HSE12s run on Co1 Te1 Y3 (P21/m) finished: theoretical band gap = 0.0 eV
GGA-PBEsol run on Zr3Al2O (P4132), (001) surface, 3.7 Å film finished: theoretical band gap = 0.0 eV
HSE12 run on C1 Rh1 Ti2 (R-3m) finished: theoretical band gap = 0.0 eV
HISS run on Fe4 Ni5, slab cut parallel to the (100) plane, ~11 Å thick ({110} of the parent cubic lattice), outermost Fe replaced by Mn finished: theoretical band gap = 0.0 eV
r2SCAN meta-GGA run on In1 Lu1 Se2 (Cm) finished: theoretical band gap = 0.8 eV
r2SCAN meta-GGA run on pyrite-type rhodium(IV) oxide, (1 1 0) surface, 3.4 Å thin film finished: theoretical band gap = 0.0 eV
DFT-LDA run on C5 Ti3 Zr2 (Immm), (0 1 0) surface, 8.9 Å thin film finished: theoretical band gap = 0.0 eV
HSE12s run on HfGeO4 (hafnium germanate) (I41/amd) finished: theoretical band gap = 6.7 eV
HSE06 hybrid DFT run on Al5 Hf1 Rh2 (I4/mmm), (1 0 0) surface, 4.1 Å thin film finished: theoretical band gap = 0.0 eV
r2SCAN meta-GGA run on L10 FeNi (P4/mmm), (1 1 0) surface, 10.5 Å thin film finished: theoretical band gap = 0.0 eV
HISS run on Au1 Hf1 Zn4 (P6/mmm), (11-20) surface, 8.6 Å thin film finished: theoretical band gap = 0.0 eV
HISS run on Mg1 Rh2 Ta1 (I4/mmm), (1 0 0) surface, 6.3 Å thin film finished: theoretical band gap = 0.0 eV
HSE06 hybrid DFT run on Ga2 Ge1 Sr2 (C2/m), (0 0 1) surface, 10.5 Å thin film finished: theoretical band gap = 0.0 eV
HSE06 hybrid DFT run on Ir1 Rh2, slab cut parallel to the (001) plane, ca. 11 Å thick, outermost iridium exchanged for copper finished: theoretical band gap = 0.0 eV
vdW-DF3-opt2 run on Zr2Ti3Ni2 (C2/m) finished: theoretical band gap = 0.0 eV
GGA-PBEsol run on Al2 Ga2 Rh3 (R-3m), (0001) surface, 6.7 Å thin film finished: theoretical band gap = 0.0 eV
HSE06 hybrid DFT run on Sb2 Ti8 Zn1 (C2/m), (0 0 1) surface, 12.7 Å thin film finished: theoretical band gap = 0.0 eV
LC-ωPBE run on Cd1 Hg2 S1 Se2 (Cmc21) finished: theoretical band gap = 5.2 eV
GGA-PBEsol run on Al2 Co2 Ni3 (C2/m), (1 0 0) surface, 7.5 Å thin film finished: theoretical band gap = 0.0 eV
HSEsol run on MgScS2 (R-3m) finished: theoretical band gap = 0.0 eV
HSE12s run on Cl2 Cu1 F1 Rb1 (I4/mcm) finished: theoretical band gap = 0.0 eV
r2SCAN meta-GGA run on Ag1 Cl3 Sn1 (R-3), (0001) surface, 12.0 Å thin film finished: theoretical band gap = 3.2 eV
GGA-PBEsol run on Ba1 Pb1 Sn1 Te3 (C2/m) finished: theoretical band gap = 0.8 eV
OFR2 run on Al3 Cu1 Ni1 (Cmcm) finished: theoretical band gap = 0.0 eV
r2SCAN meta-GGA run on Co2 Fe1 (C2/m), (0 0 1) surface, 4.0 Å thin film finished: theoretical band gap = 0.0 eV
GGA-PBEsol run on Mn3Si (Pmmn), (001) surface, 4.2 Å film (remark: doubtful) finished: theoretical band gap = 0.0 eV; vs experiment: bulk Mn3Si (Fm-3m): band gap 0 eV (metallic, no gap)
r2SCAN+rVV10 run on Sb1 Sc1 Se2 Te1 (Cm), 2D form, 3-layer finished: theoretical band gap = 0.0 eV
HSE06 hybrid DFT run on Cl12 In1 K2 Sc1 Zn2 (C2) finished: theoretical band gap = 5.4 eV
GGA-PBEsol run on YScO4 (Cm), (010) surface, 5.3 Å film finished: theoretical band gap = 2.4 eV
DFT-LDA run on Nb (Im-3m) finished: theoretical band gap = 0.0 eV; vs experiment: band gap 0 eV (a metal, no gap)
HISS run on Co1 O6 Sr2 Tc1 (I4/m), (1 0 0) surface, 5.5 Å thin film (remark: not the ground state) finished: theoretical band gap = 2.2 eV
HSE12+SOC run on RbAuC2 (P4/mmm), (110) surface, 6.3 Å film finished: theoretical band gap = 3.4 eV